Calculated properties

Q: What does HSEsol give for Al3LaSiC4 (space group Cm)?
A: The calculated least direct gap is 1.26 eV, the density is 4.50 g/cm³ and the energy above competing phases is 50 meV/atom.

Task: estimate the hybrid DFT (HSE06) result for K2SnSbCl (space group P3m1).
Answer: calculated least direct gap 1.66 eV